Relaxed structures from a DFT study of an ordered alloy with Ag on 1 of 16 Ru sites in Ru (P63/mmc); neutral Ru15Ag cell of symmetry P-6m2, in tension along [0001]

They can include metastable forms, forms that only their symmetry keeps from distorting, and reference structures, such as a clean host or a free molecule. Many lattices were held, and may come from another functional.

The crystal with its guest (Ru15Ag), relaxed in r2SCAN with the lattice free:
{"group": "P-6m2", "cell": {"a": 5.427, "c": 8.581}, "sites": [["Ag", "1a", 0, 0, 0], ["Ru", "1b", 0, 0, 0.5], ["Ru", "2i", "2/3", "1/3", 0.2497], ["Ru", "3j", 0.0014, 0.5007, 0], ["Ru", "3k", 0.5013, 0.0025, 0.5], ["Ru", "6n", 0.1677, 0.3354, 0.2569]]}

The crystal with its guest (Ru15Ag), relaxed in r2SCAN with its tensile strain held at 1% and its other strains free:
{"group": "P-6m2", "cell": {"a": 5.414, "c": 8.667}, "sites": [["Ag", "1a", 0, 0, 0], ["Ru", "1b", 0, 0, 0.5], ["Ru", "2i", "2/3", "1/3", 0.2497], ["Ru", "3j", 0.0014, 0.5007, 0], ["Ru", "3k", 0.5013, 0.0026, 0.5], ["Ru", "6n", 0.1677, 0.3354, 0.2574]]}

The crystal with its guest (Ru15Ag), relaxed in r2SCAN with its tensile strain held at 2.5% and its other strains free:
{"group": "P-6m2", "cell": {"a": 5.397, "c": 8.795}, "sites": [["Ag", "1a", 0, 0, 0], ["Ru", "1b", 0, 0, 0.5], ["Ru", "2i", "2/3", "1/3", 0.2496], ["Ru", "3j", 0.0014, 0.5007, 0], ["Ru", "3k", 0.5014, 0.0029, 0.5], ["Ru", "6n", 0.1677, 0.3354, 0.2585]]}

The crystal with its guest (Ru15Ag), relaxed in r2SCAN with its tensile strain held at 5% and its other strains free:
{"group": "P-6m2", "cell": {"a": 5.372, "c": 9.01}, "sites": [["Ag", "1a", 0, 0, 0], ["Ru", "1b", 0, 0, 0.5], ["Ru", "2i", "2/3", "1/3", 0.2484], ["Ru", "3j", 0.002, 0.501, 0], ["Ru", "3k", 0.5016, 0.0033, 0.5], ["Ru", "6n", 0.1676, 0.3353, 0.2609]]}

The crystal with its guest (Ru15Ag), relaxed in r2SCAN with its tensile strain held at 7.5% and its other strains free:
{"group": "P-6m2", "cell": {"a": 5.347, "c": 9.224}, "sites": [["Ag", "1a", 0, 0, 0], ["Ru", "1b", 0, 0, 0.5], ["Ru", "2i", "2/3", "1/3", 0.2433], ["Ru", "3j", 0.0037, 0.5019, 0], ["Ru", "3k", 0.5022, 0.0043, 0.5], ["Ru", "6n", 0.1675, 0.335, 0.2648]]}

The crystal with its guest (Ru15Ag), relaxed in r2SCAN with its tensile strain held at 10% and its other strains free:
{"group": "P-6m2", "cell": {"a": 5.323, "c": 9.439}, "sites": [["Ag", "1a", 0, 0, 0], ["Ru", "1b", 0, 0, 0.5], ["Ru", "2i", "2/3", "1/3", 0.2321], ["Ru", "3j", 0.0061, 0.503, 0], ["Ru", "3k", 0.5033, 0.0067, 0.5], ["Ru", "6n", 0.1672, 0.3343, 0.2696]]}

The crystal with its guest (Ru15Ag), relaxed in r2SCAN with its tensile strain held at 8.75% and its other strains free:
{"group": "P-6m2", "cell": {"a": 5.335, "c": 9.332}, "sites": [["Ag", "1a", 0, 0, 0], ["Ru", "1b", 0, 0, 0.5], ["Ru", "2i", "2/3", "1/3", 0.2386], ["Ru", "3j", 0.0047, 0.5024, 0], ["Ru", "3k", 0.5027, 0.0053, 0.5], ["Ru", "6n", 0.1673, 0.3347, 0.2669]]}

The crystal with its guest (Ru15Ag), relaxed in r2SCAN with its tensile strain held at 12.5% and its other strains free:
{"group": "P-6m2", "cell": {"a": 5.299, "c": 9.653}, "sites": [["Ag", "1a", 0, 0, 0], ["Ru", "1b", 0, 0, 0.5], ["Ru", "2i", "2/3", "1/3", 0.2253], ["Ru", "3j", 0.0076, 0.5038, 0], ["Ru", "3k", 0.5042, 0.0084, 0.5], ["Ru", "6n", 0.1667, 0.3335, 0.2741]]}

The crystal with its guest (Ru15Ag), relaxed in r2SCAN with its tensile strain held at 17.5% and its other strains free:
{"group": "P-6m2", "cell": {"a": 5.256, "c": 10.082}, "sites": [["Ag", "1a", 0, 0, 0], ["Ru", "1b", 0, 0, 0.5], ["Ru", "2i", "2/3", "1/3", 0.2173], ["Ru", "3j", 0.0077, 0.5038, 0], ["Ru", "3k", 0.5058, 0.0115, 0.5], ["Ru", "6n", 0.1655, 0.3309, 0.2826]]}

The crystal with its guest (Ru15Ag), relaxed in r2SCAN with its tensile strain held at 20% and its other strains free:
{"group": "P-6m2", "cell": {"a": 5.235, "c": 10.297}, "sites": [["Ag", "1a", 0, 0, 0], ["Ru", "1b", 0, 0, 0.5], ["Ru", "2i", "2/3", "1/3", 0.2134], ["Ru", "3j", 0.0081, 0.5041, 0], ["Ru", "3k", 0.5063, 0.0126, 0.5], ["Ru", "6n", 0.1653, 0.3306, 0.2861]]}

The crystal with its guest (Ru15Ag), relaxed in r2SCAN with its tensile strain held at 15% and its other strains free:
{"group": "P-6m2", "cell": {"a": 5.277, "c": 9.868}, "sites": [["Ag", "1e", "2/3", "1/3", 0], ["Ru", "1f", "2/3", "1/3", 0.5], ["Ru", "2h", "1/3", "2/3", 0.2203], ["Ru", "3j", 0.1627, 0.3255, 0], ["Ru", "3k", 0.1717, 0.3435, 0.5], ["Ru", "6n", 0.3345, 0.1672, 0.2784]]}

The crystal with its guest (Ru), relaxed in r2SCAN with its tensile strain held at 10% and its other strains free:
{"group": "P-6m2", "cell": {"a": 5.315, "c": 9.379}, "sites": [["Ru", "1a", 0, 0, 0], ["Ru", "1b", 0, 0, 0.5], ["Ru", "2i", "2/3", "1/3", 0.2558], ["Ru", "3j", 0.5006, 0.0013, 0], ["Ru", "3k", 0.0005, 0.5002, 0.5], ["Ru", "6n", 0.1665, 0.333, 0.2489]]}

The crystal with its guest (Ru), relaxed in r2SCAN with its tensile strain held at 12.5% and its other strains free:
{"group": "P-6m2", "cell": {"a": 5.292, "c": 9.592}, "sites": [["Ru", "1a", 0, 0, 0], ["Ru", "1b", 0, 0, 0.5], ["Ru", "2i", "2/3", "1/3", 0.2731], ["Ru", "3j", 0.5014, 0.0029, 0], ["Ru", "3k", 0.0025, 0.5012, 0.5], ["Ru", "6n", 0.166, 0.332, 0.2398]]}

The crystal with its guest (Ru), relaxed in r2SCAN with its tensile strain held at 15% and its other strains free:
{"group": "P-6m2", "cell": {"a": 5.261, "c": 9.805}, "sites": [["Ru", "1a", 0, 0, 0], ["Ru", "1b", 0, 0, 0.5], ["Ru", "2i", "2/3", "1/3", 0.2807], ["Ru", "3j", 0.5017, 0.0035, 0], ["Ru", "3k", 0.004, 0.502, 0.5], ["Ru", "6n", 0.1656, 0.3312, 0.2337]]}

The crystal with its guest (Ru), relaxed in r2SCAN with its tensile strain held at 8.75% and its other strains free:
{"group": "P-6m2", "cell": {"a": 5.324, "c": 9.272}, "sites": [["Ru", "1a", 0, 0, 0], ["Ru", "1b", 0, 0, 0.5], ["Ru", "2i", "2/3", "1/3", 0.252], ["Ru", "3j", 0.5006, 0.0012, 0], ["Ru", "3k", 0.0005, 0.5002, 0.5], ["Ru", "6n", 0.1666, 0.3332, 0.2495]]}

The crystal with its guest (Ru), relaxed in r2SCAN with its tensile strain held at 11.11% and its other strains free:
{"group": "P-6m2", "cell": {"a": 5.304, "c": 9.473}, "sites": [["Ru", "1a", 0, 0, 0], ["Ru", "1b", 0, 0, 0.5], ["Ru", "2i", "2/3", "1/3", 0.2661], ["Ru", "3j", 0.5009, 0.0018, 0], ["Ru", "3k", 0.0031, 0.5015, 0.5], ["Ru", "6n", 0.1665, 0.333, 0.2442]]}

The crystal with its guest (Ru), relaxed in r2SCAN with its tensile strain held at 10.56% and its other strains free:
{"group": "P-6m2", "cell": {"a": 5.312, "c": 9.426}, "sites": [["Ru", "1a", 0, 0, 0], ["Ru", "1b", 0, 0, 0.5], ["Ru", "2i", "2/3", "1/3", 0.258], ["Ru", "3j", 0.5005, 0.001, 0], ["Ru", "3k", 0.0013, 0.5007, 0.5], ["Ru", "6n", 0.1667, 0.3334, 0.2473]]}

The crystal with its guest (Ru15Ag), relaxed in PBEsol with the lattice free:
{"group": "P-6m2", "cell": {"a": 5.401, "c": 8.551}, "sites": [["Ag", "1a", 0, 0, 0], ["Ru", "1b", 0, 0, 0.5], ["Ru", "2i", "2/3", "1/3", 0.2499], ["Ru", "3j", 0.0012, 0.5006, 0], ["Ru", "3k", 0.5012, 0.0023, 0.5], ["Ru", "6n", 0.1677, 0.3354, 0.2564]]}

The crystal with its guest (Ru15Ag), relaxed in PBEsol with its tensile strain held at 1% and its other strains free:
{"group": "P-6m2", "cell": {"a": 5.388, "c": 8.636}, "sites": [["Ag", "1e", "2/3", "1/3", 0], ["Ru", "1f", "2/3", "1/3", 0.5], ["Ru", "2h", "1/3", "2/3", 0.2499], ["Ru", "3j", 0.1661, 0.3322, 0], ["Ru", "3k", 0.1679, 0.3357, 0.5], ["Ru", "6n", 0.3312, 0.1656, 0.2569]]}

The crystal with its guest (Ru15Ag), relaxed in PBEsol with its tensile strain held at 2.5% and its other strains free:
{"group": "P-6m2", "cell": {"a": 5.371, "c": 8.764}, "sites": [["Ag", "1a", 0, 0, 0], ["Ru", "1b", 0, 0, 0.5], ["Ru", "2i", "2/3", "1/3", 0.2498], ["Ru", "3j", 0.0012, 0.5006, 0], ["Ru", "3k", 0.5013, 0.0026, 0.5], ["Ru", "6n", 0.1677, 0.3354, 0.2579]]}

The crystal with its guest (Ru15Ag), relaxed in PBEsol with its tensile strain held at 5% and its other strains free:
{"group": "P-6m2", "cell": {"a": 5.346, "c": 8.978}, "sites": [["Ag", "1e", "2/3", "1/3", 0], ["Ru", "1f", "2/3", "1/3", 0.5], ["Ru", "2h", "1/3", "2/3", 0.2491], ["Ru", "3j", 0.1658, 0.3317, 0], ["Ru", "3k", 0.1681, 0.3362, 0.5], ["Ru", "6n", 0.3313, 0.1657, 0.26]]}

The crystal with its guest (Ru15Ag), relaxed in PBEsol with its tensile strain held at 7.5% and its other strains free:
{"group": "P-6m2", "cell": {"a": 5.322, "c": 9.192}, "sites": [["Ag", "1a", 0, 0, 0], ["Ru", "1b", 0, 0, 0.5], ["Ru", "2i", "2/3", "1/3", 0.2466], ["Ru", "3j", 0.0027, 0.5014, 0], ["Ru", "3k", 0.5016, 0.0032, 0.5], ["Ru", "6n", 0.1676, 0.3352, 0.2631]]}

The crystal with its guest (Ru15Ag), relaxed in PBEsol with its tensile strain held at 10% and its other strains free:
{"group": "P-6m2", "cell": {"a": 5.298, "c": 9.406}, "sites": [["Ag", "1a", 0, 0, 0], ["Ru", "1b", 0, 0, 0.5], ["Ru", "2i", "2/3", "1/3", 0.2363], ["Ru", "3j", 0.0047, 0.5023, 0], ["Ru", "3k", 0.5025, 0.005, 0.5], ["Ru", "6n", 0.1673, 0.3347, 0.2678]]}

The crystal with its guest (Ru15Ag), relaxed in PBEsol with its tensile strain held at 17.5% and its other strains free:
{"group": "P-6m2", "cell": {"a": 5.229, "c": 10.047}, "sites": [["Ag", "1e", "2/3", "1/3", 0], ["Ru", "1f", "2/3", "1/3", 0.5], ["Ru", "2h", "1/3", "2/3", 0.2181], ["Ru", "3j", 0.1632, 0.3264, 0], ["Ru", "3k", 0.1712, 0.3424, 0.5], ["Ru", "6n", 0.3348, 0.1674, 0.2802]]}

The crystal with its guest (Ru15Ag), relaxed in PBEsol with its tensile strain held at 20% and its other strains free:
{"group": "P-6m2", "cell": {"a": 5.208, "c": 10.261}, "sites": [["Ag", "1e", "2/3", "1/3", 0], ["Ru", "1f", "2/3", "1/3", 0.5], ["Ru", "2h", "1/3", "2/3", 0.2143], ["Ru", "3j", 0.163, 0.3261, 0], ["Ru", "3k", 0.1718, 0.3436, 0.5], ["Ru", "6n", 0.3351, 0.1675, 0.2839]]}

The crystal with its guest (Ru15Ag), relaxed in PBEsol with its tensile strain held at 15% and its other strains free:
{"group": "P-6m2", "cell": {"a": 5.251, "c": 9.833}, "sites": [["Ag", "1a", 0, 0, 0], ["Ru", "1b", 0, 0, 0.5], ["Ru", "2i", "2/3", "1/3", 0.222], ["Ru", "3j", 0.0067, 0.5033, 0], ["Ru", "3k", 0.5039, 0.0079, 0.5], ["Ru", "6n", 0.1664, 0.3329, 0.2762]]}

The crystal with its guest (Ru15Ag), relaxed in PBEsol with its tensile strain held at 12.5% and its other strains free:
{"group": "P-6m2", "cell": {"a": 5.274, "c": 9.62}, "sites": [["Ag", "1a", 0, 0, 0], ["Ru", "1b", 0, 0, 0.5], ["Ru", "2i", "2/3", "1/3", 0.2276], ["Ru", "3j", 0.0061, 0.5031, 0], ["Ru", "3k", 0.5033, 0.0066, 0.5], ["Ru", "6n", 0.1668, 0.3337, 0.272]]}

The crystal with its guest (Ru), relaxed in PBEsol with its tensile strain held at 10% and its other strains free:
{"group": "P-6m2", "cell": {"a": 5.292, "c": 9.349}, "sites": [["Ru", "1a", 0, 0, 0], ["Ru", "1b", 0, 0, 0.5], ["Ru", "2i", "2/3", "1/3", 0.2543], ["Ru", "3j", 0.5005, 0.0009, 0], ["Ru", "3k", 0.0005, 0.5002, 0.5], ["Ru", "6n", 0.1666, 0.3333, 0.2486]]}

The crystal with its guest (Ru), relaxed in PBEsol with its tensile strain held at 12.5% and its other strains free, with forces of up to 0.11 eV/Å left:
{"group": "P-6m2", "cell": {"a": 5.268, "c": 9.561}, "sites": [["Ru", "1a", 0, 0, 0], ["Ru", "1b", 0, 0, 0.5], ["Ru", "2i", "2/3", "1/3", 0.2708], ["Ru", "3j", 0.5014, 0.0029, 0], ["Ru", "3k", 0.0022, 0.5011, 0.5], ["Ru", "6n", 0.1659, 0.3318, 0.2417]]}

The crystal with its guest (Ru), relaxed in PBEsol with its tensile strain held at 10.63% and its other strains free:
{"group": "P-6m2", "cell": {"a": 5.288, "c": 9.402}, "sites": [["Ru", "1a", 0, 0, 0], ["Ru", "1b", 0, 0, 0.5], ["Ru", "2i", "2/3", "1/3", 0.2573], ["Ru", "3j", 0.5002, 0.0004, 0], ["Ru", "3k", 0.0009, 0.5005, 0.5], ["Ru", "6n", 0.1669, 0.3337, 0.2482]]}

The crystal with its guest (Ru), relaxed in PBEsol with its tensile strain held at 15% and its other strains free:
{"group": "P-6m2", "cell": {"a": 5.241, "c": 9.774}, "sites": [["Ru", "1a", 0, 0, 0], ["Ru", "1b", 0, 0, 0.5], ["Ru", "2i", "2/3", "1/3", 0.2787], ["Ru", "3j", 0.5009, 0.0018, 0], ["Ru", "3k", 0.003, 0.5015, 0.5], ["Ru", "6n", 0.1658, 0.3317, 0.2353]]}

The crystal with its guest (Ru), relaxed in PBEsol with its tensile strain held at 11.25% and its other strains free:
{"group": "P-6m2", "cell": {"a": 5.282, "c": 9.455}, "sites": [["Ru", "1a", 0, 0, 0], ["Ru", "1b", 0, 0, 0.5], ["Ru", "2i", "2/3", "1/3", 0.2614], ["Ru", "3j", 0.5005, 0.001, 0], ["Ru", "3k", 0.0016, 0.5008, 0.5], ["Ru", "6n", 0.1666, 0.3333, 0.246]]}

The crystal with its guest (Ru15Ag), relaxed in RPBE with the lattice free:
{"group": "P-6m2", "cell": {"a": 5.492, "c": 8.688}, "sites": [["Ag", "1a", 0, 0, 0], ["Ru", "1b", 0, 0, 0.5], ["Ru", "2i", "2/3", "1/3", 0.2498], ["Ru", "3j", 0.0014, 0.5007, 0], ["Ru", "3k", 0.5014, 0.0027, 0.5], ["Ru", "6n", 0.1679, 0.3359, 0.2571]]}

The crystal with its guest (Ru15Ag), relaxed in RPBE with its tensile strain held at 1% and its other strains free:
{"group": "P-6m2", "cell": {"a": 5.479, "c": 8.775}, "sites": [["Ag", "1a", 0, 0, 0], ["Ru", "1b", 0, 0, 0.5], ["Ru", "2i", "2/3", "1/3", 0.2498], ["Ru", "3j", 0.0014, 0.5007, 0], ["Ru", "3k", 0.5014, 0.0028, 0.5], ["Ru", "6n", 0.1679, 0.3359, 0.2577]]}

The crystal with its guest (Ru15Ag), relaxed in RPBE with its tensile strain held at 2.5% and its other strains free:
{"group": "P-6m2", "cell": {"a": 5.461, "c": 8.906}, "sites": [["Ag", "1a", 0, 0, 0], ["Ru", "1b", 0, 0, 0.5], ["Ru", "2i", "2/3", "1/3", 0.2497], ["Ru", "3j", 0.0014, 0.5007, 0], ["Ru", "3k", 0.5015, 0.003, 0.5], ["Ru", "6n", 0.1679, 0.3359, 0.2588]]}

The crystal with its guest (Ru15Ag), relaxed in RPBE with its tensile strain held at 5% and its other strains free:
{"group": "P-6m2", "cell": {"a": 5.437, "c": 9.123}, "sites": [["Ag", "1a", 0, 0, 0], ["Ru", "1b", 0, 0, 0.5], ["Ru", "2i", "2/3", "1/3", 0.2488], ["Ru", "3j", 0.002, 0.501, 0], ["Ru", "3k", 0.5017, 0.0033, 0.5], ["Ru", "6n", 0.1678, 0.3357, 0.2612]]}

The crystal with its guest (Ru15Ag), relaxed in RPBE with its tensile strain held at 7.5% and its other strains free:
{"group": "P-6m2", "cell": {"a": 5.413, "c": 9.34}, "sites": [["Ag", "1a", 0, 0, 0], ["Ru", "1b", 0, 0, 0.5], ["Ru", "2i", "2/3", "1/3", 0.2444], ["Ru", "3j", 0.0035, 0.5018, 0], ["Ru", "3k", 0.5021, 0.0042, 0.5], ["Ru", "6n", 0.1677, 0.3355, 0.265]]}

The crystal with its guest (Ru15Ag), relaxed in RPBE with its tensile strain held at 10% and its other strains free:
{"group": "P-6m2", "cell": {"a": 5.39, "c": 9.557}, "sites": [["Ag", "1e", "2/3", "1/3", 0], ["Ru", "1f", "2/3", "1/3", 0.5], ["Ru", "2h", "1/3", "2/3", 0.234], ["Ru", "3j", 0.1638, 0.3276, 0], ["Ru", "3k", 0.1697, 0.3395, 0.5], ["Ru", "6n", 0.3317, 0.1658, 0.2697]]}

The crystal with its guest (Ru15Ag), relaxed in RPBE with its tensile strain held at 12.5% and its other strains free:
{"group": "P-6m2", "cell": {"a": 5.366, "c": 9.774}, "sites": [["Ag", "1a", 0, 0, 0], ["Ru", "1b", 0, 0, 0.5], ["Ru", "2i", "2/3", "1/3", 0.2264], ["Ru", "3j", 0.0072, 0.5036, 0], ["Ru", "3k", 0.5039, 0.0077, 0.5], ["Ru", "6n", 0.1669, 0.3339, 0.2739]]}

The crystal with its guest (Ru15Ag), relaxed in RPBE with its tensile strain held at 17.5% and its other strains free:
{"group": "P-6m2", "cell": {"a": 5.323, "c": 10.209}, "sites": [["Ag", "1a", 0, 0, 0], ["Ru", "1b", 0, 0, 0.5], ["Ru", "2i", "2/3", "1/3", 0.2177], ["Ru", "3j", 0.0074, 0.5037, 0], ["Ru", "3k", 0.5054, 0.0107, 0.5], ["Ru", "6n", 0.1655, 0.3311, 0.2822]]}

The crystal with its guest (Ru15Ag), relaxed in RPBE with its tensile strain held at 20% and its other strains free:
{"group": "P-6m2", "cell": {"a": 5.302, "c": 10.426}, "sites": [["Ag", "1a", 0, 0, 0], ["Ru", "1b", 0, 0, 0.5], ["Ru", "2i", "2/3", "1/3", 0.214], ["Ru", "3j", 0.0075, 0.5038, 0], ["Ru", "3k", 0.5061, 0.0123, 0.5], ["Ru", "6n", 0.1654, 0.3307, 0.2862]]}

The crystal with its guest (Ru15Ag), relaxed in RPBE with its tensile strain held at 15% and its other strains free:
{"group": "P-6m2", "cell": {"a": 5.343, "c": 9.992}, "sites": [["Ag", "1e", "2/3", "1/3", 0], ["Ru", "1f", "2/3", "1/3", 0.5], ["Ru", "2h", "1/3", "2/3", 0.2213], ["Ru", "3j", 0.163, 0.326, 0], ["Ru", "3k", 0.1714, 0.3428, 0.5], ["Ru", "6n", 0.3342, 0.1671, 0.2783]]}

The crystal with its guest (Ru), relaxed in RPBE with its tensile strain held at 10% and its other strains free:
{"group": "P-6m2", "cell": {"a": 5.379, "c": 9.49}, "sites": [["Ru", "1a", 0, 0, 0], ["Ru", "1b", 0, 0, 0.5], ["Ru", "2i", "2/3", "1/3", 0.2545], ["Ru", "3j", 0.5007, 0.0015, 0], ["Ru", "3k", 0.0004, 0.5002, 0.5], ["Ru", "6n", 0.1664, 0.3328, 0.2492]]}

The crystal with its guest (Ru), relaxed in RPBE with its tensile strain held at 12.5% and its other strains free:
{"group": "P-6m2", "cell": {"a": 5.354, "c": 9.705}, "sites": [["Ru", "1a", 0, 0, 0], ["Ru", "1b", 0, 0, 0.5], ["Ru", "2i", "2/3", "1/3", 0.2726], ["Ru", "3j", 0.5012, 0.0025, 0], ["Ru", "3k", 0.0029, 0.5015, 0.5], ["Ru", "6n", 0.166, 0.3319, 0.2401]]}

The crystal with its guest (Ru), relaxed in RPBE with its tensile strain held at 15% and its other strains free:
{"group": "P-6m2", "cell": {"a": 5.326, "c": 9.921}, "sites": [["Ru", "1e", "2/3", "1/3", 0], ["Ru", "1f", "2/3", "1/3", 0.5], ["Ru", "2h", "1/3", "2/3", 0.2801], ["Ru", "3j", 0.1682, 0.3363, 0], ["Ru", "3k", 0.165, 0.33, 0.5], ["Ru", "6n", 0.3356, 0.1678, 0.2341]]}

The crystal with its guest (Ru), relaxed in RPBE with its tensile strain held at 8.75% and its other strains free:
{"group": "P-6m2", "cell": {"a": 5.389, "c": 9.382}, "sites": [["Ru", "1e", "2/3", "1/3", 0], ["Ru", "1f", "2/3", "1/3", 0.5], ["Ru", "2h", "1/3", "2/3", 0.2505], ["Ru", "3j", 0.1669, 0.3339, 0], ["Ru", "3k", 0.1666, 0.3332, 0.5], ["Ru", "6n", 0.3334, 0.1667, 0.25]]}

The crystal with its guest (Ru), relaxed in RPBE with its tensile strain held at 10.56% and its other strains free:
{"group": "P-6m2", "cell": {"a": 5.374, "c": 9.538}, "sites": [["Ru", "1a", 0, 0, 0], ["Ru", "1b", 0, 0, 0.5], ["Ru", "2i", "2/3", "1/3", 0.2615], ["Ru", "3j", 0.5004, 0.0008, 0], ["Ru", "3k", 0.0021, 0.501, 0.5], ["Ru", "6n", 0.1668, 0.3336, 0.2463]]}

The crystal with its guest (Ru), relaxed in RPBE with its tensile strain held at 11.11% and its other strains free:
{"group": "P-6m2", "cell": {"a": 5.369, "c": 9.586}, "sites": [["Ru", "1a", 0, 0, 0], ["Ru", "1b", 0, 0, 0.5], ["Ru", "2i", "2/3", "1/3", 0.2642], ["Ru", "3j", 0.5007, 0.0013, 0], ["Ru", "3k", 0.0022, 0.5011, 0.5], ["Ru", "6n", 0.1666, 0.3331, 0.2449]]}
